AsLiNbSi (P4/nmm) by DFT-PBEsol → ω_log 25.1 meV, defect-free London length λ_L 66 nm, intrinsic coherence length ξ_0 1464 nm, λ⟨ω²⟩ 344 meV²
Os2ScSi2 (I4/mmm) by r2SCAN+rVV10 → net magnetization 0.00 μB per atom